Q: What does r2SCAN give for cubic Laves phase yttrium dialuminide?
A: The N(E) within ~0.4 eV of EF is 0.468 states/eV per atom.

Task: estimate the PBEsol result for Ba1 Bi1 Nb1 O6 Sr1 (No. 82).
Answer: mean electronic dielectric constant ε∞ 5.996, orientationally averaged refractive index in the long-wavelength limit 2.449 and birefringence (ne − no) -0.008